First-principles data

| crystal | space group | system | theory | remark | result |
|---|---|---|---|---|---|
| rutile SnO2 | P42/mnm | Cr on Sn's site, in its lowest form at each charge | HSE06 hybrid DFT | not checked against measurements | relaxation volume in charge state 0 -8.4 Å3 |
| 4H-SiC | P63mc | B on C's site next to vanadium (V, which isn't a vacancy) on Si's site, in its lowest form at each charge | r2SCAN meta-GGA | not checked against measurements | relaxation volume of the defect with charge -1, electron chemical potential at the VBM 8.3 Å3; relaxation volume (charge state -1, electron reservoir at the CBM) 7.9 Å3; gradient of formation energy against tensile biaxial strain, (001) plane, charge -1, p-type limit (E_F at VBM) -260 meV/%; strain derivative of the defect formation energy for uniaxial stress along [100] (tensile strain positive), charge state -1, E_F at the VBM, minimum over defect orientations -109 meV/%; formation energy change per unit tensile strain under [100] uniaxial stress, highest value over orientations, q = -1, E_F at the valence band maximum -94 meV/% |
| polar orthorhombic HfO2 | Pca2_1 | pair made of substitutional N on the O site and substitutional Ta on the Hf site, in its lowest form at each charge | DD-r²SCAN | not checked against measurements | relaxation volume of the defect with charge -1, electron chemical potential at the VBM 1.9 Å3; relaxation volume (charge state -1, electron reservoir at the CBM) 0.1 Å3 |
| zinc blende GaAs | - | pair made of substitutional Mg on the Ga site and interstitial Li, in its lowest form at each charge | DD-r²SCAN | - | relaxation volume in charge state 0 14.7 Å3; lowest (most negative or least positive) strain derivative of the formation energy among defect orientations, (001) biaxial tension, q = 0 -83 meV/%; maximum dE_f/dε over defect orientations for biaxial tensile strain in the (001) plane, charge state 0 -70 meV/%; rate of change of the formation energy with uniaxial-stress tensile strain along [110], q = 0, lowest value over orientations -41 meV/%; dE_f/dε for uniaxial stress ∥ [110] (ε > 0 in tension, q = 0, max. over orientations) -27 meV/% |
| sapphire (Al2O3) | - | pair made of substitutional Ge on the Al site and substitutional Zn on the Al site, in its lowest form at each charge | HSE06 hybrid DFT | not checked against measurements | relaxation volume in charge state 0 6.3 Å3; strain derivative of the formation energy in charge state 0 under tensile biaxial strain in the (001) plane -178 meV/%; formation energy change per unit tensile strain under [100] uniaxial stress, defect charge 0 -62 meV/% |